First-principles data

amorphous SiO2 with 4.1 OH per nm², reaction O-H* + O-Co(iPr-amd)* → (O)2Co* + HiPr-amd (later ligand exchange; following O-H* + Co(iPr-amd)2 → O-Co(iPr-amd)* + HiPr-amd; the grafted Co is bonded to one O of the surface; iPr-amd = N,N'-diisopropylacetamidinato), 1.45 nm² cell / r²SCAN+rVV10 (remark: not checked against measurements; its electronic state is in doubt; may be largely strain; one patch of a glass that a learned potential made; the initial surface has a lower form; the reference surface isn't in its lowest form) / energy of reaction to the separated products 1.36 eV / energy of reaction to the adsorbed products (desorption not included) -0.95 eV
elementary step Ir(CH<sub>2</sub>CHCH<sub>2</sub>)(CO)<sub>3</sub>* + O* → Ir(CH<sub>2</sub>CHCH<sub>2</sub>)(CO)<sub>2</sub>* + CO<sub>2</sub>* on Ir(100) / r²SCAN+rVV10//rev-vdW-DF2 (remark: this method puts whole depositions too far uphill) / ΔE<sub>r</sub> (each adsorbed species calculated separately) 0.39 eV